Simulation summary

formula & symmetry & theory & result \\
\hline
MnVO3-I & - & r²SCAN+U & mean Bader basin volume (Mn) 9.6 Å³; mean Bader basin volume (V) 7.0 Å³; mean Bader basin volume (O) 12.1 Å³ \\
yttrium cobalt germanide (YCoGe3) & Cmmm & r²SCAN & mean Bader basin volume (Y) 15.4 Å³; mean Bader basin volume (Co) 14.3 Å³; mean Bader basin volume (Ge) 19.9 Å³ \\
barium platinum germanide (Ba2Pt5Ge4) & Cmce & r²SCAN & mean Bader basin volume (Ba) 26.0 Å³; mean Bader basin volume (Pt) 23.0 Å³; mean Bader basin volume (Ge) 16.7 Å³ \\
Mn2AsTe2 & R-3m & r²SCAN+rVV10 & mean Bader basin volume (Mn) 12.2 Å³; mean Bader basin volume (As) 23.9 Å³; mean Bader basin volume (Te) 33.1 Å³ \\
CsK2InBi2 & Ibam & r²SCAN+rVV10 & mean Bader basin volume (Cs) 45.2 Å³; mean Bader basin volume (K) 26.9 Å³; mean Bader basin volume (In) 27.8 Å³; mean Bader basin volume (Bi) 66.3 Å³ \\
calcium palladium germanide (Ca2Pd2Ge3) & Cmcm & r²SCAN & mean Bader basin volume (Ca) 13.4 Å³; mean Bader basin volume (Pd) 20.8 Å³; mean Bader basin volume (Ge) 23.0 Å³ \\
Ni3SiB & C2/m & r²SCAN & mean Bader basin volume (Ni) 10.6 Å³; mean Bader basin volume (Si) 10.4 Å³; mean Bader basin volume (B) 6.6 Å³ \\
MgScInI6 & P312 & r²SCAN+rVV10 & mean Bader basin volume (Mg) 6.5 Å³; mean Bader basin volume (Sc) 11.5 Å³; mean Bader basin volume (In) 31.2 Å³; mean Bader basin volume (I) 49.9 Å³ \\
lanthanum palladium gold phosphide (La2Pd3AuP4) & P-4m2 & r²SCAN & mean Bader basin volume (La) 20.7 Å³; mean Bader basin volume (Pd) 17.4 Å³; mean Bader basin volume (Au) 20.3 Å³; mean Bader basin volume (P) 17.7 Å³ \\
strontium cerium zinc nitride (SrCe2ZnN4) & Cmcm & r²SCAN & mean Bader basin volume (Sr) 18.2 Å³; mean Bader basin volume (Ce) 16.5 Å³; mean Bader basin volume (Zn) 10.7 Å³; mean Bader basin volume (N) 15.7 Å³ \\
Mg2Co3P & R-3m & r²SCAN & mean Bader basin volume (Mg) 5.4 Å³; mean Bader basin volume (Co) 15.7 Å³; mean Bader basin volume (P) 17.4 Å³ \\
SrGa2I6 & R3 & r²SCAN+rVV10 & mean Bader basin volume (Sr) 21.1 Å³; mean Bader basin volume (Ga) 17.6 Å³; mean Bader basin volume (I) 52.1 Å³ \\
Y2Pt4InGa3 intermetallic & P-4m2 & r²SCAN & mean Bader basin volume (Y) 15.6 Å³; mean Bader basin volume (Pt) 24.3 Å³; mean Bader basin volume (In) 17.9 Å³; mean Bader basin volume (Ga) 14.4 Å³ \\
Mg4Pd2CuAg intermetallic & R-3m & r²SCAN & mean Bader basin volume (Mg) 5.8 Å³; mean Bader basin volume (Pd) 28.9 Å³; mean Bader basin volume (Cu) 22.6 Å³; mean Bader basin volume (Ag) 25.7 Å³ \\
YV2Co2 & I4/mmm & r²SCAN & mean Bader basin volume (Y) 14.9 Å³; mean Bader basin volume (V) 12.1 Å³; mean Bader basin volume (Co) 19.0 Å³ \\
NaHg2O2I & P6222 & r²SCAN & mean Bader basin volume (Na) 9.6 Å³; mean Bader basin volume (Hg) 23.2 Å³; mean Bader basin volume (O) 16.0 Å³; mean Bader basin volume (I) 42.9 Å³ \\